First-principles data

Calculations on a neutral selenium monovacancy in PtSeTe (space group C2/m) (36 atoms per supercell) with DFT-HSE06 yield a density of states within about 0.4 eV of the Fermi energy of 0.256 states/eV per atom. Calculations on Ta substituting for Cu in Cu2Al3 (space group P-3m1) (1 in 18) with DFT-PBEsol yield a density of states within about 0.4 eV of the Fermi energy of 0.284 states/eV per atom. Calculations on Ir4Y2Ge3Si (space group P-4m2) with DFT-HSE06 yield a density of states within about 0.4 eV of the Fermi energy of 0.383 states/eV per atom. With MS-PBEl, we obtain for W2ZrHfC4 (space group C2/m) a density of states within about 0.4 eV of the Fermi energy of 0.278 states/eV per atom. Calculations on vanadium substituting for molybdenum in Ga2Mo2C (space group P63/mmc) (25% V doping) with OFR2 yield a density of states within about 0.4 eV of the Fermi energy of 0.473 states/eV per atom. Calculations on Al4Fe7Ge6 (space group Im-3m) with r²SCAN+rVV10 (remark: doubtful) yield a density of states within about 0.4 eV of the Fermi energy of 0.413 states/eV per atom, a spin polarisation near the Fermi level of -54.43 % and a highest spin moment of any atom of 2.010 Bohr magnetons. Calculations on a neutral titanium monovacancy (4-fold site) in Ti6GeSi2 (space group P31m) (54 atoms per supercell) with r²SCAN+SOC yield a density of states within about 0.4 eV of the Fermi energy of 0.696 states/eV per atom. Calculations on neutral interstitial zirconium in GaZnZr4 (space group I422) (24 atoms per supercell) with r²SCAN+rVV10+SOC yield a density of states within about 0.4 eV of the Fermi energy of 0.797 states/eV per atom. With r²SCAN+SOC, we obtain for Zn substituting for Ru in hcp Ru (space group P63/mmc) (1 in 36) a density of states within about 0.4 eV of the Fermi energy of 0.804 states/eV per atom. With MS-B86bl, we obtain for gold substituting for copper (next to 8 Al, 4 Cu and 2 Ni) in Al6Cu3Ni2Pt (space group Fmm2) (site fraction 1/6) a density of states within about 0.4 eV of the Fermi energy of 0.242 states/eV per atom. Calculations on NbTa2C3 (space group P-3m1) with r²SCAN+SOC yield a density of states within about 0.4 eV of the Fermi energy of 0.300 states/eV per atom. With DFT-PBEsol, we obtain for neutral antisite hafnium on the aluminum sublattice (site 1 of 2) in Al3Zr12Hf (space group P4/mmm) (32 atoms per supercell) a density of states within about 0.4 eV of the Fermi energy of 1.119 states/eV per atom. With BLYP, we obtain for CdAl5Co6Si3 (space group P31m) (pair arrangement: intermediate) a density of states within about 0.4 eV of the Fermi energy of 0.615 states/eV per atom. With DFT-PBEsol, we obtain for tungsten substituting for tantalum in MoTa2Ti (space group Immm) (site fraction 1/18) a density of states within about 0.4 eV of the Fermi energy of 1.130 states/eV per atom. With DFT-PBEsol, we obtain for zinc substituting for gallium in Ga2Sr3As4 (space group C2/m) (site fraction 1/6) a density of states within about 0.4 eV of the Fermi energy of 0.210 states/eV per atom. Calculations on a neutral scandium monovacancy in CoSc2Si2 (space group P4/mbm) (30 atoms per supercell) with OFR2 yield a density of states within about 0.4 eV of the Fermi energy of 0.691 states/eV per atom.